First-principles data

r²SCAN run on HgCs [P1̄], r2SCAN structure, axes a < b < c finished: resistivity × mean free path (constant MFP, based on direction-averaged conductivity) = 46.2 ×10⁻¹⁶ Ω m²
PBEsol on HSE06 geometries run on GaN(0001)–Al₂O₃ interface structure, mean line of the regular Ga atoms inside the GaN in a stack (remark: one small model of the interface; the glass has partly ordered) finished: site-to-site standard deviation of the initial-state Ga 2p binding energy shift = 0.05 eV
r2SCAN ΔSCF on HSE06 geometries run on SiO₂/Si(001) stack (structure 2), Si atom (bonded to 2 O at 1.64 to 1.65 Å and 2 Si at 2.39 to 2.41 Å; 1.6 Å from the defect's centre; 1.4 Å into the Si from the interface) at a regular Si-Si bond with added H (charge -1; 1.6 Å into the Si from the interface) in a stack (remark: atoms' shifts narrowly missed their lab check; one small model of the interface; the frozen core made Si's shifts 12% too large in test molecules) finished: ΔBE (Si 2p, same atom, with defect minus without) = -1.03 eV
TASK on r2SCAN geometries run on hexagonal ZnO (P63mc) with Sn substituting for 2.78% of the Zn atoms (1.2×10²¹ cm⁻³), periodic array of neutral dopants, at the undoped r2SCAN lattice, no spin-orbit coupling (remark: not checked against measurements) finished: ΔEV on doping (host-core aligned) = -0.007 eV, spectral weight retained by the valence band edge = 94 %, proportion of the VBM wavefunction residing on Sn = 0.1 %
PBEsol in Quantum ESPRESSO on r2SCAN+rVV10 geometries run on short-circuited Ru/wz-AlN/Ru heterostructure with all layers (0001)-oriented, 8 cation planes thick, hcp Ru strained to fit the film, abrupt single-domain model (remark: not checked against measurements; sensitive to the k-mesh) finished: internal electric field along the film normal (positive along the polarization) = 1.1 MV/cm
r2SCAN+rVV10 run on hydroxylated monoclinic HfO2(001), with 7.6 bridging OH per nm², band of the O-H stretch of weakly hydrogen-bonded OH bonded to two Hf (2 modes per cell) at the reacting site after the step O-H* + HfCl4 → O-HfCl3* + HCl, 1.1 nm² cell (remark: such values missed their lab check in r2SCAN+rVV10; the product may have lower forms) finished: min. harmonic freq. in the band = 3738 1/cm, harmonic wavenumber of the highest mode in the band = 3750 1/cm
PBE0-D3(BJ) run on gas-phase reaction HfEt(OMe)3 → HfH(OMe)3 + C2H4 finished: size of the imaginary frequency along the reaction coordinate at the transition state = 341 1/cm, TS C-H bond distance (cleaving bond) = 1.757 angstrom, TS Hf-C bond distance (cleaving bond) = 2.503 angstrom, internuclear distance of the partially formed Hf-H bond in the activated complex = 1.905 angstrom
HSE06-D3(BJ)//r2SCAN+rVV10 run on amorphous SiO₂ with an OH coverage of 4.1 nm⁻², etch step (*O)3Si(OH) + HCl(g) → (*O)2SiCl(OH) + *OH (HCl breaking the Si-O back bond), at a site where one Si atom starts bonded to O at 1.60, O at 1.63, O at 1.64, O at 1.64 Å, 1.45 nm² cell (remark: not checked against measurements; one patch of a glass that a learned potential made; one site of one small amorphous model; the surface is metastable, as it has a lower form) finished: pre-reaction adsorption energy, negative for a bound state = -0.37 eV, energy of reaction, separated reactants to product = -0.53 eV, product energy relative to the isolated reactants, at the most favourable site found = -1.06 eV
r²SCAN run on diamond-cubic Ge [Fd3̄m], N on a lattice site (N_Ge), net spin 1 μB at charge 0 and 0 μB at charge -1, in a metastable form at charge 0 finished: offset ΔQ of the potential energy curve minima for charge states 0 and -1 = 3.48 amu^½ Å, maximum displacement of any atom between the q = 0 and q = -1 geometries = 0.49 angstrom
scalar-relativistic CCSD(T) run on an isolated pair of neutral Pd and In atoms, lowest electronic state found, relative to the separate atoms (remark: not checked against measurements) finished: pair potential V(r) at r = 0.9 Å = 390.6 eV, pair potential V(r) at r = 1 Å = 252.0 eV, pair potential V(r) at r = 1.1 Å = 164.1 eV, pair potential V(r) at r = 1.2 Å = 107.8 eV, pair potential V(r) at r = 1.3 Å = 70.01 eV, pair potential V(r) at r = 1.4 Å = 44.46 eV
harmonic transition-state theory on RPBE//rev-vdW-DF2 run on reaction TiCpCl* → Ti(Cp)* + Cl* on Si-terminated TiSi(210) (axes b < c < a) finished: log10(kf/s⁻¹) at 200 °C = 5.5, log10(kf/s⁻¹) at 300 °C = 7.0, log10(kf/s⁻¹) at 400 °C = 8.1, log₁₀(k_−1/s⁻¹), reverse step, per site with θ = 1 for each reacting adsorbate, T = 300 °C = 13.1
HISS run on m-ZrO₂, Li replacing Zr (Li_Zr), net spin 1 μB at charge -2 and 0 μB at charge -3 (remark: one charge is never the lowest (negative U)) finished: offset ΔQ of the potential energy curve minima for charge states -2 and -3 = 2.50 amu^½ Å, maximum displacement of any atom between the q = -2 and q = -3 geometries = 0.33 angstrom
DD-RSH-CAM run on 3R-MoS2 [R3m], interstitial Ru (remark: a lower state may be missing; a charge may not be stable; this method missed its lab check on levels) finished: ZPL (e⁻ capture at q = +1) = 0.75 eV, dFC (electron capture, initial charge state +1) = 0.09 eV, average phonon energy ⟨ħω⟩ for electron trapping at a defect of charge +1 = 23 meV, Huang–Rhys factor (lower bound) for electron capture in the +1 charge state = 3.7, classical electron capture barrier for charge state +1 = 1.28 eV, peak emission energy Eem for electron capture at charge +1 (if radiative) = 0.66 eV
LC-ωPBE-D3(BJ)/SMD//B3LYP-D4 run on Si–N bond scission by aqueous HF/CH3COOH in the SiN_x model cluster Si(NHSiH₃)₂F-NHSiH₃, 3 further explicit waters, etchant at 1 mol/L, its parts already together, associative path (remark: this method missed its lab check) finished: ΔG of the reactant complex vs. separated reactants (25 °C) = 29.7 kJ/mol, Gibbs energy of activation Δ‡G for TS1 measured from the isolated reactants (formation of the Si-F bond, 25 °C) = 49.2 kJ/mol, free energy of intermediate 1 (adduct) at 25 °C with respect to the separated reactants = 24.9 kJ/mol, relative free energy at 25 °C of the adduct formed as the second intermediate, with the sum of the isolated reactants set to zero = -9.9 kJ/mol, Gibbs free energy of the third intermediate (adduct) relative to the separated reactants at 25 °C = -11.2 kJ/mol, Gibbs free energy of TS3 (Si-N bond cleavage) relative to the separated reactants at 25 °C = 7.8 kJ/mol
r²SCAN run on the coincidence interface of Mo(110) with Ti(0001), matched at 15:14 surface cells, rotated by 0.4°, Ti strained by 1.4% and -0.6% (remark: an idealized interface; the partner has distorted) finished: lowest formation energy of an interfacial Mo vacancy (against bulk Mo) = 1.74 eV
B2GP-PLYP-D3(BJ)//ωB97X-D3(BJ) run on the gas-phase ion-pair formation e⁻ + SnMeI3 → SnMeI2⁺ + I⁻ + e⁻ (remark: not checked against measurements) finished: Eth (thermochemical, 0 K) = 6.87 eV
rev-vdW-DF2 run on the reaction SiHN(CH3)2* → N(CH3)2* + SiH* on Ru/Si-terminated CsCl-type RuSi(110) (remark: this method missed its lab check) finished: energy barrier for the surface reaction from the adsorbed initial state = 1.11 eV
harmonic transition-state theory on r2SCAN+rVV10//rev-vdW-DF2 run on the reaction SiHI2* → SiI2* + H* on Si-terminated Mo3Si(110) (remark: the same calculation in rev-vdW-DF2 missed its lab check on barriers) finished: log10(kf/s⁻¹) at 200 °C = 7.6, log10(kf/s⁻¹) at 300 °C = 8.6, log10(kf/s⁻¹) at 400 °C = 9.2, log₁₀(k_−1/s⁻¹), reverse step, per site with θ = 1 for each reacting adsorbate, T = 300 °C = 10.7
harmonic transition-state theory on rev-vdW-DF2 run on reaction Ru(CH3)Cp(CO)2* + O* → Ru(CH3)(CO)2* + cyclo[CH(O)CHCHCHCH]* on Ru(0001) (remark: this method missed its lab check on barriers; only an estimate, as no saddle converged) finished: log10 of the forward rate coefficient in s⁻¹ per surface site at 200 °C, for unit coverages of the reactants = -5.7, log10 of the forward rate coefficient in s⁻¹ per surface site at 300 °C, for unit coverages of the reactants = -2.3, log10 of the forward rate coefficient in s⁻¹ per surface site at 400 °C, for unit coverages of the reactants = 0.1, log₁₀(k_−1/s⁻¹), reverse step, per site with θ = 1 for each reacting adsorbate, T = 300 °C = 1.2
detailed balance with unit sticking on r2SCAN+rVV10//rev-vdW-DF2 run on Al(CH₂CHCH₂)(N(CH₃)₂)2 on a CoAl(110) surface with Al and Co atoms in its terminating layer (remark: the same calculation in rev-vdW-DF2 missed its lab check on binding energies; the program warned about an electronic state; the slab's lower magnetic state isn't used) finished: common logarithm of the desorption rate coefficient k_des in s⁻¹ at 200 °C = -16.1, common logarithm of the desorption rate coefficient k_des in s⁻¹ at 300 °C = -9.3, common logarithm of the desorption rate coefficient k_des in s⁻¹ at 400 °C = -4.7
PBEsol on r2SCAN geometries run on W(110)/amorphous Al₂O₃/W(110) stack, model's only O atom bonded to one Al and one W in the amorphous Al2O3 in a stack (remark: atoms' shifts narrowly missed their lab check; one small model of the interface; the stack has a lower, rebuilt form; the shift's zero is unsure by a few tenths of an eV) finished: initial-state O 1s binding-energy shift (relative to the mean line 3 to 5.5 Å from the metal in the amorphous Al2O3) = 0.18 eV
RPBE//rev-vdW-DF2 run on PF* → F* + P* on Al-terminated RuAl(100) (remark: no saddle, as the path falls straight to the products) finished: proposed-path barrier height above the adsorbed initial state = 0.42 eV
r²SCAN run on amorphous GaZnO_x (Ga/Zn = 1/5), O atom (bonded to 1 Ga and 2 Zn; 3.60 Å from the defect) at interstitial H (charge +1; as a hydroxyl; nearest metals Zn at 2.4 Å, Zn at 2.4 Å, Zn at 2.6 Å, Zn at 2.8 Å and Zn at 2.8 Å) (remark: such values missed their lab check; a learned potential made the glass; includes a lasting rearrangement of the glass) finished: ¹⁷O C_Q = 4.16 MHz, quadrupolar asymmetry = 0.85
transition-state theory on optB88-vdW//r2SCAN+rVV10 run on bare C54-TiSi2(001), reaction Hf(NMe2)4 → C8H23HfN4* + H* (by C-H scission; Hf(NMe2)4 = tetrakis(dimethylamido)hafnium) at a full inhibitor layer of 3-hexyne (bound by hexyne → C6H9* + H*; 2.6 per nm²), 1.57 nm² cell, gas at 10 Pa (remark: not checked against measurements; a product has no bond to the surface, and might desorb; assumes that the H is carried off; the slab has a lower form; with estimated vibrations) finished: log10(r_net / s⁻¹) per site at 150 °C, competing reactions neglected = -17.0, log10(r_net / s⁻¹) per site at 250 °C, competing reactions neglected = -15.2, log10(r_net / s⁻¹) per site at 350 °C, competing reactions neglected = -13.9
transition-state theory on ωB97M-V//r2SCAN+rVV10 run on Sc-substituted bare GaN(101̄0) (single Sc, nearest same-type top-layer site not bonded to the reaction site), reaction NH3(g) → NH2* + H* (dissociative adsorption; NH2 goes to the Ga atom and H to the N atom) at two bonded surface atoms (bare Ga and bare N), 1.32 nm² cell (remark: r2SCAN+rVV10 missed its lab check on barriers) finished: log10 of the gas-surface reaction rate in s⁻¹ per free site at a reactant gas pressure of 1 Torr and 1100 °C = 4.8
ωB97M-V//ωB97X-D3(BJ) run on the gas-phase dissociation AlH2(CF3)⁻ → AlH(CF3)⁻ + H (remark: not checked against measurements) finished: D(0 K) = 2.64 eV
r2SCAN+rVV10 run on HF on amorphous Al₂O₃ bearing 7.2 nm⁻² F, coverage 0.90 per nm², intact (remark: one small patch, and a learned potential made the glass; the surface is metastable, as it has a lower form; at best metastable, as a reacted form is lower in r2SCAN+rVV10; a bond of the surface opens) finished: total Bader charge summed over the adsorbate atoms, net of nuclear charge = -0.05 e, vacuum level shift upon adsorption = 0.04 eV
r²SCAN run on bixbyite In₂O₃, Zr replacing In (Zr_In), charge +1, on the In site with 6 O at 2.13 to 2.23 Å, atom: O with 1 Zr at 2.10 Å and 3 In at 2.19 to 2.30 Å, 2.1 Å from the defect finished: ground-state q_Bader(O) = -1.31 e, Bader charge difference Δq of O (defective minus pristine crystal) = -0.02 e
a mean-field microkinetic model on r2SCAN+rVV10//rev-vdW-DF2 (worse than guessing on published processes) run on Ir(acac)(CO)₂/purge/O₂/purge/H₂/purge sequence for thermal ALD of Ir on Ir(111), doses: 10 Pa for 2 s then 100 Pa for 10 s then 100 Pa for 10 s, with 5 s purges, acac: acetylacetonate (remark: this model missed its lab check; the model has no sink for the precursor's carbon, so any that stays limits growth; self-limited growth) finished: net Ir atom uptake per ALD cycle at 200 °C = 1.6 atoms/nm², net Ir atom uptake per ALD cycle at 300 °C = 3.4 atoms/nm²
HSE06-D3//r2SCAN+rVV10 run on AlMe2Cl adsorbed on bare Si(111), with adatoms and rest atoms (2×2), coverage 0.65 per nm², reacted: split into AlCH3Cl (on Si) and CH3 (on Si), 1 Al-C bond opened (remark: the same calculation in r2SCAN+rVV10 missed its lab check; counts from the monomer, though the vapour can be largely dimers; other products may be lower) finished: adsorption energy with surface reaction, referenced to the gas-phase molecule (exothermic negative) = -2.97 eV
rev-vdW-DF2 with HSE06 band edges run on Ta₃N₅ [Cmcm], Na replacing Ta (Na_Ta), on the 4c site with 6 N neighbours at a mean 2.08 Å, with the pure elements as reservoirs (remark: not checked against measurements) finished: formation energy with the Fermi level at midgap = 6.33 eV, energetically most favorable charge state, Fermi level halfway between VBM and CBM = -4 e
LAK run on IrZr [Cmcm] (remark: not checked against measurements) finished: SF, summed over both spins = 17.5 Å⁻², Fermi velocity averaged over the Fermi surface = 6.53 ×10⁵ m/s, g(EF), electronic density of states per atom at the Fermi level = 0.327 states/(eV atom)